DFT results

Within MACE-MPA-0+D3(BJ) (machine-learned potential), Sr4MgZnSb3As [Cm] is found to have a transverse sound velocity v_t of the polycrystalline aggregate of 1.987 km s⁻¹ and a θ_D from elastic constants of 211.0 K.

CdSSeTeZn2 [No. 8] was studied in PET-MAD-S 1.6 (machine-learned potential), where its transverse sound velocity v_t of the polycrystalline aggregate equals 2.113 km s⁻¹ and its θ_D from elastic constants equals 239.3 K.

Within MACE-MPA-0 (machine-learned potential), VFe2PdPt5 [Fmm2] is found to have a transverse sound velocity v_t of the polycrystalline aggregate of 2.372 km s⁻¹ and a θ_D from elastic constants of 324.2 K.

BaLuNiO5Yb [No. 44] was studied in MACE-MPA-0 (machine-learned potential), where its transverse sound velocity v_t of the polycrystalline aggregate equals 2.399 km s⁻¹ and its θ_D from elastic constants equals 337.9 K.